Task: estimate the PET-OMat-S (machine-learned potential) result for Sc4Ti2MgZnN2 in I4/mmm, no. 139.
Answer: elastic Debye temperature 563.6 K

Q: What does PET-OMat-S (machine-learned potential) give for CuAuSn in P4/nmm?
A: The volume is 20 Å³ per atom.

Q: What does r2SCAN-L give for MgHgZn2Se4 in R3m, no. 160?
A: The mean electron mass is 0.09 electron masses.

Q: What does rSCAN give for L12 PtPd3 in Pm-3m, no. 221?
A: The volume is 15 Å³ per atom.

Task: estimate the evGW0@r2SCAN result for CdB2GeO6 in R-3.
Answer: computed smallest direct gap 6.604 eV

Q: What does r2SCAN+D3(BJ) give for SrYAl3Ga in R3m, no. 160?
A: The volume is 21 Å³ per atom.

Q: What does r²SCAN give for Mg3BN3 in P4/mmm, no. 123 (-1% (001) biaxial strain)?
A: The strain normal to the (001) plane is 0.379 %.

Task: estimate the r²SCAN result for In4GaP4Sb in Imm2.
Answer: energy of formation -0.3 eV per atom

Task: estimate the r²SCAN result for Cs2SeCl4Br2 in I4/mmm, no. 139 (remark: without LO-TO splitting).
Answer: top optical phonon 260 cm⁻¹

Task: estimate the BEEF-vdW result for NiCr in Pmma, no. 51.
Answer: density of states within about 0.2 eV of the Fermi level 1.152 states/eV per atom and mean Fermi velocity 2.081 10⁵ m/s

Q: What does AM05 give for alpha-TiAu (remark: doubtful: it includes the strain energy of another functional's geometry)?
A: The energy of formation is -0.5 eV per atom.

Task: estimate the GGA-PBEsol result for PbSiO3 in Pm-3m (-4.5% biaxial strain in the (001) plane) (remark: doubtful: two programs disagree under PBEsol).
Answer: birefringence (extraordinary less ordinary index) -0.067
In the lab, unstrained PbSiO3 (alamosite, P2/c) shows a size of the birefringence of 0.021 (single crystal, at 589 nm).

Task: estimate the SevenNet-0 (machine-learned potential) result for Ga2Al3As5 in Cm, no. 8.
Answer: elastic Debye temperature 314.7 K

Task: estimate the PET-OMAD-S (machine-learned potential) result for ScZr3O in Pm-3m, no. 221.
Answer: longitudinal speed of sound in a polycrystal 5.465 km/s, transverse speed of sound in a polycrystal 2.818 km/s and elastic Debye temperature 357.3 K

Task: estimate the DFT-LDA result for stannite-type Cu2CdGeTe4 (at 2 gigapascals).
Answer: volume 26 Å³ per atom

Q: What does PET-OMAD-S+D3(BJ) (machine-learned potential) give for Au2Se2BrCl in P1, no. 1?
A: The volume is 24 Å³ per atom.

Task: estimate the r²SCAN result for Y3PdZn2 in P-3m1, no. 164.
Answer: density 6.296 g/cm³, mean distance to the nearest neighbour 3.031 Å, lattice constant a 4.995 Å, lattice constant c 6.152 Å and mean distance from the Pd site to its 8 nearest neighbours 3.053 Å

Q: What does r²SCAN give for HfVF6 in Fm-3m, no. 225 (at the lattice parameters of HfNbF6)?
A: The net moment is 0.4 μB per atom.

Task: estimate the r²SCAN result for Al2CoRh3Ni2 in Fmmm, no. 69.
Answer: density of states within about 0.4 eV of the Fermi level 0.584 states/eV per atom, spin polarisation near the Fermi level -36.50 % and largest spin moment on one atom 1.772 μB

Q: What does HSE give for In2GaAl2Sb5 in R3m (at 1 GPa)?
A: The computed smallest direct gap is 0.613 eV.

Q: What does optB88-vdW give for In2S2Se in I41md?
A: The computed band gap is 1.5 eV.

Task: estimate the GGA-PBEsol result for SrMgZrPt2 in I-4m2, no. 119 (at the lattice parameters of SrMgTiPt2).
Answer: density of states within about 0.2 eV of the Fermi level 0.825 states/eV per atom, Drude plasma energy (mean over directions) 3.316 eV, Drude plasma energy (in the basal plane) 3.376 eV, Drude plasma energy (along c) 3.192 eV, resistivity times mean free path, ρλ (mean over directions) 16.21 10⁻¹⁶ Ω m² and resistivity times mean free path, ρλ (in the basal plane) 15.56 10⁻¹⁶ Ω m²

Task: estimate the EAM (force field) result for NiAg5 in Cmmm, no. 65 ((001) in-plane biaxial strain of +1.5%, no out-of-plane cell relaxation) (remark: without LO-TO splitting).
Answer: top optical phonon 174 cm⁻¹

Task: estimate the GGA-PBEsol result for B20 RuSi (-3% (111) biaxial strain).
Answer: volume 12 Å³ per atom

Q: What does DFT-LDA give for SrCaSe4 in P2/c (remark: doubtful: this method may have relaxed the cell to another structure than the given one)?
A: The hole mass (harmonic mean over directions) is 0.476 m_e.

Task: estimate the DFT-LDA result for Cs2La2ZnCdTe6 in Amm2 (remark: doubtful: it includes the strain energy of another functional's geometry).
Answer: energy of mixing from CsLaCdTe3 and CsLaZnTe3 in the Cmcm structure 0.463 meV/atom

Q: What does BLYP give for PtSn3S8 in R-3m, no. 166?
A: The energy of formation is -0.3 eV per atom.

Q: What does MACE-MPA-0 (machine-learned potential) give for TaMo2N in C2/m, no. 12?
A: The volume is 14 Å³ per atom.

Q: What does GGA-PBEsol give for Sr4AsSbBr2 in P2/m, no. 10?
A: The bulk modulus is 27 GPa.

Q: What does r²SCAN give for Na2CaHfTe4 in P2/m, no. 10 (-1.6% (001) biaxial strain)?
A: The computed band gap is 0.4 eV.

Task: estimate the PBEsol+DMFT result for Ta2CrIr in P4/mmm (at 4 GPa).
Answer: largest lasting moment of a d shell in the paramagnet 0.000 μB, largest instantaneous moment of a d shell 1.732 μB and mass enhancement of the quasiparticles 1.028

Task: estimate the r²SCAN result for Ba3AlO in Pm-3m, no. 221.
Answer: density of states within about 0.2 eV of the Fermi level 0.956 states/eV per atom